Computed values

| Formula | Space group | Functional | Shortest center-to-vertex distance in the C coordination polyhedron [Å] | d_max from C to its first coordination shell [Å] |
|---|---|---|---|---|
| C₅FeSe₅ | C2/c | r2SCAN+rVV10 | 1.681 | 1.787 |
| C7H13ClN2O5 | P21/c | rVV10 | 1.090 | 1.161 |